DFT results

crystal & symmetry & system & theory & d$_{max}$ from B to its first coordination shell [angstrom] & average transverse strain [%] \\
\hline
InGaB2N4 & Amm2 & +1.2% uniaxial strain along [010] & DFT-r2SCAN & 1.817 & -0.237 \\